* Tm3Pd4Ge4 (Immm): DFT (PBE) bulk modulus B 116 GPa